compound & method & result \\
\hline
rhenium/3C-SiC(001) interface & DFT-r2SCAN & energy per unit interface area 2.23 J/m^2 \\
chromium(110)/scheelite-structured YLF(112) interface & r2SCAN+rVV10 with HSE06 band edges & n-type Schottky barrier height 3.65 eV \\